formula	symmetry	functional	atomic volume [Å³/atom]
LuPdIn	P-62m, No. 189	DFT (r2SCAN)	20.7
CsRbSeO4	P-3m1, No. 164	DFT (r2SCAN)	20.8